Computed values

According to DFT (r2SCAN), an O atom (bonded to 2 In and 1 Zn; 2.71 Å from the defect) at an O vacancy holding one H (charge -1; as H on metal; the missing O was bonded to 1 In and 2 Ga; nearest metals Ga at 1.6 Å, In at 2.1 Å, Ga at 2.5 Å, Zn at 3.4 Å and In at 3.5 Å) in amorphous InGaZnO4 of low density (5.53 g/cm³) (remark: not checked against measurements; a learned potential made the glass; metals trap two of the electrons, and in HSE06 such forms are almost never as stable as charge +1; includes a lasting rearrangement of the glass; without the cell's charged background, about 0.2 eV higher per unit of positive charge; with the core hole its sign may differ) has an initial-state ΔBE(O 1s) vs. the O mean in the defect-free film of -0.26 eV and an O 1s binding energy shift in the initial-state approximation, relative to the same atom without the defect of -0.20 eV.